According to LDA, a slab cut parallel to the (001) plane of Sc₂GaSn₃ (about 8 Å thick (on the ordered crystal's own axes)) (remark: doubtful) has a N(E) within ~0.2 eV of E_F of 0.782 states/eV per atom.
According to HSE06, the (100) facet of Pu₂Ni₂Sn [#127] (7.0 Å film) (remark: not the ground state; doubtful: it includes the strain energy of another functional's geometry) has a γ_surf of 1.18 J/m2.